Computed values

Calculations on Cu2ScLaO2Te2 (P4mm, #99) with r2SCAN yield a cell volume per atom of 18.7 Å³/atom.
Calculations on PB3O6 (C2, #5) with r2SCAN yield a crystallographic density Dx of 2.578 g/cm3, a mean distance to the closest neighbouring atom of 1.389 Å, a unit cell dimension c of 6.252 Å, a β (conventional cell) of 106.8 deg and an average nearest-neighbor distance at the 6-coordinate P site of 2.179 Å.
Calculations on Pb2S3 (C2/m, #12) with rev-vdW-DF2 yield a cell volume per atom of 27.2 Å³/atom.
With PBEsol+SOC, we obtain for Cd3PbTeSSe2 (Cm, #8) (remark: doubtful: it includes the strain energy of another functional's geometry) a formation enthalpy of -0.42 eV atom⁻¹.